When TiMo₂ (Fmmm) is calculated with revPBE, the density of states within about 0.4 eV of the Fermi level is 0.967 states/eV per atom.